Simulation summary

formula & symmetry & case & functional & remark & result \\
\hline
Ru & P6_3/mmc, hexagonal & adsorbed O* on the (0001) facet, unreconstructed, with the B step (close-packed, with a triangular microfacet), on the vicinal (01-19) surface with terraces 10.5 Å wide on average, between A and B steps in turn, one O per 8.1 Å of step, with O at the step, bonded to 2 Ru of the step's edge & RPBE on rescaled PBEsol geometries & not checked against measurements & ΔE vs. lowest-energy terrace site -0.19 eV \\
adsorbate-free W(110) & - & C atom (bonded to H and 2 C, and to W of the surface; C-C 1.44 to 1.46 Å, C-surface W 2.51 Å) of intact adsorbed pyridine, coverage 0.88 per nm² & r²SCAN+rVV10 & - & interatomic distance between bonded C and H atoms 1.09 Å; height relative to the topmost heavy atom of the surface before adsorption 2.2 Å \\
Ta & Im-3m, cubic & (112) CTB, after sliding sideways from the ideal structure, under 2% tensile biaxial strain in the plane & LDA on r²SCAN geometries & not checked against measurements & fault energy per unit area 263 mJ/m² \\
low quartz (SiO2) & - & complex of a H interstitial defect and a substitutional As impurity at the Si site (H_i–As_Si), net spin 1 μB at charge -1 and 0 μB at charge -2, in a metastable form at charge -1 & HISS & one charge is never the lowest (negative U); the pair isn't bound at some charges; one vibration describes it poorly; such values missed their lab check & Huang–Rhys factor on the q = -1 potential energy surface, starting from the q = -2 structure 58; effective phonon energy at charge -1, -1/-2 configuration coordinate 32 meV; Huang–Rhys factor on the q = -2 potential energy surface, starting from the q = -1 structure 83; effective phonon energy at charge -2, -1/-2 configuration coordinate 22 meV; emission FWHM at 0 K for hole capture in charge state -2 0.62 eV \\
aqueous complexation reaction [TiO(OH)4]²⁻ + C3H4O4 = [TiO(C3H2O4)(OH)2]²⁻ + 2 H2O & - & ligand, in any protonation state: malonate & ωB97M-V/C-PCM//B3LYP-D4 with no outer waters & not checked against measurements, and ωB97M-V/SMD's mean absolute error on binding constants is 8.1 log units & log10 equilibrium constant (25 °C) 23.6 \\
SnO2:Ta (P42/mnm, 2.08% of Sn sites, [Ta] = 5.7×10²⁰ cm⁻³) & - & periodic array of neutral dopants, at the undoped r2SCAN lattice, no spin-orbit coupling & TASK on r²SCAN geometries & the same calculation in HSE06 missed its lab check & calculated carrier-induced bandgap shift at matched electron density (undoped host, uniform neutralising background) -0.010 eV; absorption-edge upshift ΔE (undoped host + jellium, same electron concentration n) 0.949 eV; Drude effective mass of the pure host with as many conduction electrons on a homogeneous positive background 0.357 m_e; unscreened plasma energy ħω_p of the undoped host at the same electron density in jellium 1.49 eV \\
H atom transfer from adsorbed CH3C(CH2)NCH to the Si-terminated CoSi2(111) surface, leaving CH3C(CH)NCH* & - & - & optB88-vdW//rev-vdW-DF2 & the same calculation in rev-vdW-DF2 missed its lab check & barrier height from the adsorbed reactant to the transition state 0.51 eV \\
gaseous GaMe2(OH) & - & name: hydroxodimethylgallium & ωB97X-D3(BJ) & - & Ga partial atomic charge (Hirshfeld) 0.56 e; lowest Hirshfeld charge on a single methyl ligand -0.16 e; max. Hirshfeld charge on one Me ligand -0.14 e; net Hirshfeld charge of the hydroxide ligand -0.27 e \\
amorphous TiO2 with 4.1 OH per 100 Å² of surface & - & tetrakis(dimethylamido)hafnium adsorbed on a full inhibitor layer of aniline (bound by aniline + OH* → C6H6N* + H2O; 2.7 per nm²), 1.46 nm² cell & transition-state theory on r²SCAN+rVV10 & not checked against measurements; one patch of a glass that a learned potential made; with estimated vibrations & activation energy for molecular desorption from the Arrhenius equation at 250 °C 2.21 eV; log10 of the desorption prefactor of the molecularly adsorbed species in s⁻¹ at 250 °C 23.6; log10 of the molecular desorption rate constant in s⁻¹ at 150 °C -2.8; log10 of the molecular desorption rate constant in s⁻¹ at 250 °C 2.3; log10 of the molecular desorption rate constant in s⁻¹ at 350 °C 5.7 \\
amorphous Al2O3 with 7.2 OH per 100 Å² of surface & - & reaction O-H* + MoF6 → O-MoF5* + HF at a full inhibitor layer of acetic acid (bound by AcOH + OH* → C2H3O2* + H2O; 5.4 per nm²), less one molecule per cell,, 1.11 nm² cell & r²SCAN+rVV10 & one patch of a glass that a learned potential made; the reference layer relaxed to a lower form; the slab has a lower form & length of the reacting H–F bond in the transition-state structure 1.10 Å; length of the reacting Mo–O bond in the transition-state structure 2.16 Å; length of the reacting O–H bond in the transition-state structure 1.28 Å; length of the reacting Mo–F bond in the transition-state structure 2.23 Å \\
SiCl(CH3)3_ads on molybdenum (110) & - & - & optB88-vdW//rev-vdW-DF2 & the same calculation in rev-vdW-DF2 missed its lab check & surface binding energy of the adsorbate, E_b (negative if bound) -0.77 eV; formation energy referenced to gas-phase CH4, SiH4, HCl and H2 -1.15 eV \\
gas-phase dissociation Rh(chd) → Rh + chd & - & chd: 1,3-cyclohexadiene & B2GP-PLYP-D3(BJ)//ωB97X-D3(BJ) & not checked against measurements; a ground state's spin is unsure; an atom's spin-orbit lowering may be too small & bond dissociation energy D_0 2.15 eV \\
gas-phase reaction BMe3 + H2O → BMe2(OH) + CH4 & - & - & PBE0-D3(BJ) & - & imaginary frequency of the transition state (absolute value) 1308 cm-1; length of the O-H bond being cleaved at the first-order saddle point 1.231 Å; length of the B-C bond being cleaved at the first-order saddle point 1.807 Å; length of the incipient C-H bond at the first-order saddle point 1.384 Å; length of the incipient B-O bond at the first-order saddle point 1.608 Å \\
clean Si(001)-(2×1) apart from the reaction site & - & reaction Cl* + H* → HCl(g) (recombinative desorption) at the two atoms of one dimer (Si-Cl and Si-H), 2.36 nm² cell & rev-vdW-DF2//r²SCAN+rVV10 & not checked against measurements & overall reaction energy, products separated 2.66 eV \\
Hf(NMe2)4 adsorbed on bare NiAl(110) & - & coverage 1.08 per nm², intact & vdW-DF2 & the same calculation in r2SCAN+rVV10 missed its lab check & adsorption energy, negative when adsorption is favourable -1.36 eV \\
amorphous Ta2O5 with 4.7 OH per nm² & - & reaction O-H* + hexyne → O-(hexyne·H)* (hexyne = 3-hexyne), 1.27 nm² cell, gas at 10 Pa & transition-state theory on HSE06-D3(BJ)//r²SCAN+rVV10 & r2SCAN+rVV10 missed its lab check on sticking probabilities; a lower path may exist; one patch of a glass that a learned potential made; the saddle may be that of another motion; the slab has a lower form & lg(r_net / s⁻¹) per site, competing pathways excluded, T = 150 °C -8.2; lg(r_net / s⁻¹) per site, competing pathways excluded, T = 250 °C -6.8; lg(r_net / s⁻¹) per site, competing pathways excluded, T = 350 °C -6.0; lg(r_net / s⁻¹) per site, competing pathways excluded, T = 450 °C -5.3 \\
reaction Cr(PF3)(g) → Cr(g) + PF3(g) & - & - & B2GP-PLYP-D3(BJ)//ωB97X-D3(BJ) & not checked against measurements & bond dissociation energy D_0 0.08 eV \\
NiO(100) at zero adsorbate coverage & - & reaction Ni* + 2 HCOOH(g) → Ni vacancy holding 2 H + Ni(HCOO)2(g) at a top Ni atom (originally bonded to 5 O), 1.38 nm² cell & HSE06-D3(BJ)//r²SCAN+rVV10 & r2SCAN+rVV10 missed its lab check on which materials etch; another spin state is close in energy & overall energy of reaction per atom etched 1.17 eV \\
monoclinic HfO2 & - & Ni interstitial defect (Ni_i), charge +3, spin 1/2, about C1 symmetry, nucleus: Ni with 4 O at 1.83 Å and 2 Hf at 2.56 to 2.61 Å, part of the defect and with the most spin & PBEsol on HSE06 geometries & transition-metal guests' couplings missed their lab check; much of the isotropic part may be the PAW potential's error; the orbital term is left out, and may be large & A_iso(⁶¹Ni) -107 MHz \\
PtSi & Pnma, orthorhombic & F interstitial defect (F_i) & LAK + defect scattering theory & not checked against measurements; the crystal distorts easily, so it may depend on the cell; a host atom left its site as it relaxed & Tr(Δρ_0)/(3c) (c → 0) 30.3 μΩ cm per at.% \\
HfZrO4 & Pc, monoclinic & substitutional Si impurity at the Hf site (Si_Hf), an ordered alloy, in its lowest form at each charge & DD-r²SCAN & not checked against measurements & lowest principal elastic dipole moment at charge 0 (positive sign: defect expands the lattice) 4.4 eV; second-largest principal component of the elastic dipole tensor for charge state 0 (positive if the defect expands the lattice) 10.6 eV; highest principal component of the elastic dipole tensor, P_max (charge state 0, positive for expansion of the host) 12.5 eV \\
gas-phase dissociation Mo(MeCp)2 → Mo(MeCp) + MeCp & - & - & PBE0-D3(BJ)//ωB97X-D3(BJ) & not checked against measurements & bond dissociation energy D_0 5.36 eV \\
reaction WSF4(g) + e⁻ → WF4⁺(g) + S⁻(g) + e⁻ & - & - & r²SCAN-D4//ωB97X-D3(BJ) & not checked against measurements & thermodynamic threshold (T = 0 K) 11.89 eV \\
dissociative ionization of gas-phase SnFCl3 by electron impact to give SnCl3⁺ + F + 2e⁻ & - & - & CCSD(T)//ωB97X-D3(BJ) & not checked against measurements & thermodynamic threshold (T = 0 K) 13.35 eV \\